At the rVV10 level, monoclinic NbPt3S4Se4 (P2/m) shows a theoretical energy gap of 0.00 eV.
According to PBE+U, monoclinic Ca4GdB3O10 (Cm) has a maximum atom-resolved spin moment of 6.840 μB.